wurtzite GaN, indium substitutional on gallium next to beryllium in an interstitial position (In(Ga)–Beᵢ), charge state +2; DFT-r2SCAN; avg. Bader charge (3 Ga sites, 3.9 Å from defect center) 1.59 e; Bader charge on a single N atom at 4.6 Å from the defect centre -1.61 e
β-phase Ga₂O₃ (010) facet with a hydroxyl layer of 5.8 terminally bound and 5.8 bridge-bonded OH per nm², Ga atom (in C2H5Ga; bonded to C, and to 4 O of the surface) of the adsorbed product of the step O-H* + O-GaEt2* → (O)2GaEt* + C2H6 (earlier: GaEt3 binds at O-H and loses Et as C2H6), adsorbed at a surface density of 0.73 × 10¹⁴ per cm²; r2SCAN on r2SCAN+rVV10 geometries (remark: the product may have lower forms); initial-state Bader charge of Ga (no core hole) 1.71 e; Bader charge on core-ionised Ga, counting the hole's positive charge 2.04 e; core-hole-induced increase in the adsorbate's Bader electron count (overestimates CT) 0.38